First-principles data

PBEsol gives the band of the Si-H stretch of SiH bonded to three Si (one mode per cell) at the reacting site before the step Si-H* + B2H6 → Si-B2H5* + H2 on H-saturated Si(100)-2×1 (two H per dimer, one on each Si) (1.2 nm² cell) a harmonic frequency of 2095 1/cm.
rev-vdW-DF2 gives the band of the antisymmetric Si-C stretch of CH3 bonded to Si (mixed with the rock of CH3 bonded to Si; 5 modes per cell) on trimethylsilylated amorphous SiO₂ (2.1 OSiMe3 nm⁻², 2.1 OH nm⁻²) (1.5 nm² cell) (remark: such values missed their lab check in r2SCAN+rVV10; one small patch, and a learned potential made the glass; less sure, as it couples to atoms that were held) a harmonic freq. (intensity-weighted avg.) of 674 1/cm.
PBEsol predicts that the band of the antisymmetric C-H stretch of CH2 bonded to C and Si (mixed with the antisymmetric C-H stretch of CH3 bonded to C; one mode per cell) at the reacting site after the step O-H* + Si(nPr)Cl3 → O-Si(nPr)Cl2* + HCl on hydroxylated α-Al2O3(0001), with 15.3 bridging OH per nm² (1.4 nm² cell) (remark: such values missed their lab check in r2SCAN+rVV10; the product may have lower forms) has a harmonic frequency of 3015 1/cm.
RPBE at r2SCAN's lattice predicts that the F_O–Hᵢ pair in α-tin monoxide (No. 129) (charge +2, C1 symmetry, local vibrational mode: the 2nd highest of 3, a bend or wag of H across its bond to O) has a harmonic wavenumber for a supercell of 72 lattice sites with single-k-point sampling of 975 1/cm.
RPBE at r2SCAN's lattice gives the Be_Ga–V_As pair in zinc-blende gallium arsenide (No. 216) (charge +2, C3v symmetry, local vibrational mode: the 2nd highest of 2) a harmonic wavenumber for a supercell of 64 lattice sites with single-k-point sampling of 295 1/cm.
rev-vdW-DF2 predicts that the band of the antisymmetric N-H stretch of weakly hydrogen-bonded NH2 bonded to Hf and Si (the lower in wavenumber of 2 such; one mode per cell) at the reacting site before the step N-HfCl(NH2)2* + NH3 → N-Hf(NH2)3* + HCl (earlier: HfCl4 binds at N-H and loses Cl as HCl, then NH3 replaces the grafted group's Cl with NH2, releasing HCl (twice)) on NH₂/NH-terminated β-Si₃N₄(0001) (6.0 NH₂ nm⁻², 6.0 NH nm⁻²) (1.5 nm² cell) (remark: such values missed their lab check in r2SCAN+rVV10) has a harmonic frequency of 3411 1/cm.
r2SCAN+rVV10 gives the band of the rock of SiH2 bonded to N and O (one mode per cell) at the reacting site before the step O-SiH2(NEt2)* + H2O → O-SiH2(OH)* + HNEt2 (earlier: SiH2(NEt2)2 binds at O-H and loses NEt2 as HNEt2) on amorphous InGaZnO4 with 6.9 OH per nm² (1.2 nm² cell) (remark: such values missed their lab check in r2SCAN+rVV10; one small patch, and a learned potential made the glass) a harmonic frequency of 709 1/cm.
PBEsol at r2SCAN's lattice gives the Al_Ti–N_O pair in anatase titanium dioxide (charge +4, C1 symmetry, local vibrational mode: the 3rd highest of 4) (remark: its lab check passed, but had no case like this; the structure may be metastable in r2SCAN; may lie within the host's longitudinal optical band) a harmonic vibrational frequency of 898 1/cm.
r²SCAN gives the Be_In–Si_In pair in zinc-blende indium phosphide (charge 0, Cs symmetry, local vibrational mode: the 8th highest of 12 found about its light atoms, in a phonon gap) (remark: its lab check passed, but had no case like this; further local modes may be missing; the cell may be too small) a harmonic vibrational frequency of 247 1/cm and a wavenumber ν̃ in the harmonic approximation (Si-30 replacing Si-28 on the defect's Si site) of 247 1/cm.
r2SCAN+rVV10 predicts that a gain peak (mostly the rock of CH3 bonded to N; the highest in wavenumber of 4 such) in the infrared difference spectrum (after less before, reacting groups only, field normal to the surface, 20 cm-1 line width) of the step Hf(NMe2)4 → Hf(NMe2)3* + NMe2* on GaN(10-10), clean surface (1.0 nm² cell) (remark: the product may have lower forms) has a harmonic frequency of 1272 1/cm.
PBEsol gives the band of the antisymmetric deformation of CH3 bonded to Al and Hf (the lower in wavenumber of 2 such; one mode per cell) at the reacting site after the step O-H* + AlMe3 → O-AlMe2* + CH4 on hydroxylated monoclinic HfO₂(-111) with terminal and bridging OH densities of 2.3 and 2.3 nm⁻² respectively (1.3 nm² cell) (remark: such values missed their lab check in r2SCAN+rVV10; the product may have lower forms) a harmonic frequency of 1329 1/cm.
HSE06 at r2SCAN's lattice gives Cl on O's site next to interstitial H in monoclinic ZrO2 (P21/c) (charge -1, at a 3-fold site of O, C1 symmetry, local vibrational mode: the highest of 3) a harmonic wavenumber for a supercell of 72 lattice sites with single-k-point sampling of 1548 1/cm.